Calculations on HfTiN (space group P4/nmm) with WC yield a calculated electronic band gap of 0.00 eV.